DFT results

When TiNb$_2$Mo$_4$Al in R-3m is calculated with DFT (r2SCAN), the a is 4.505 angstrom and the lattice constant c is 21.96 angstrom.
We ran AM05 on an ordered Mg$_{0.2}$Hg$_{0.8}$Se(100) slab in I-4m2 (4.3 Å film) and found that its IP is 5.38 eV.
When a PtAu(10-10) slab in P6$_3$/mmc (7.3 Å film) is calculated with HISS (remark: doubtful), the vacuum work function is 5.72 eV.
When Si-site Al (site 2 of 3) in Y$_2$RuIr$_3$Si$_4$ in C222 (1 in 12) is calculated with hybrid DFT (HSE06), the N(E) within ~0.4 eV of E$_F$ is 0.389 states/eV per atom.
We ran hybrid DFT (HSE06) on Al-site Hg (site 1 of 4) in CuAl$_3$ in R-3m (1 in 24) and found that its energy of substitution is 0.62 eV.
We ran SevenNet-0+D3(BJ) (machine-learned potential) on ZnCd$_4$S$_4$Se in P1 and found that its bulk modulus K is 60 GPa.
When AuSn$_2$Sb in R-3m is calculated with DFT-PBEsol, the formation enthalpy is -0.10 eV atom⁻¹.
When Cu-site Li in γ-TiCu in P4/nmm (25% Li) is calculated with DFT-PBEsol, the N(E) within ~0.4 eV of E$_F$ is 0.631 states/eV per atom.
When AuBe5-type UPt$_5$ is calculated with hybrid DFT (HSE06), the N(E) within ~0.4 eV of E$_F$ is 0.878 states/eV per atom, the spin polarisation near the Fermi level is 54.93 % and the maximum site-projected spin moment is 1.969 μ_B.
We ran PBEsol+DMFT on the (110) face of NiB (nickel monoboride) in I4$_1$/amd (5.2 Å film) and found that its largest long-lived d-shell local moment in the paramagnetic state is 0.053 μ_B, its maximum instantaneous local moment of a d shell is 1.073 μ_B and its quasiparticle mass enhancement 1/Z is 1.205.
We ran DFT (r2SCAN) on a Sr$_2$CdSb$_2$(100) slab in Cmc2$_1$ (4.7 Å film) and found that its surface energy σ is 0.70 J m-2.
When the (110) surface of Ta5Mo in P4/mmm (6.9 Å film) is calculated with r2SCAN+SOC, the vacuum work function is 4.79 eV.
When Se-site Br (site 2 of 3) in Zn$_6$S$_2$Se$_3$Te in Cm (1 in 9) is calculated with DFT (r2SCAN), the calculated width of the largest electronic gap close to E$_F$ is 1.603 eV and the calculated E$_{LUMO}$ − E$_{HOMO}$ is 0.000 eV.
When a neutral Cu vacancy defect in PtPd$_6$Cu in P4/mmm (32-atom cell, from the pure elements) is calculated with DFT (r2SCAN), the energy of formation is 1.49 eV.
We ran DFT (r2SCAN) on an AgIn$_4$(110) slab in I4/mmm (4.6 Å film) and found that its surface energy σ is 0.51 J m-2.
When Ti-site Ni (next to 9 Pd and 5 Ti) in Ti$_3$Pd$_5$ in P4/mmm (1 in 12) is calculated with rMS-RPBEl (remark: doubtful: it includes the strain energy of another functional's geometry), the energy of substitution is 1.23 eV.